formula	space group	theory	total magnetic moment per atom [μB per atom]
RbLa$_{7}$Sb$_{4}$Te$_{4}$	R$\bar{3}$m, #166	r²SCAN+rVV10	0.00
Sr$_{2}$CoAlO$_{5}$	Ima2, #46	r²SCAN	0.00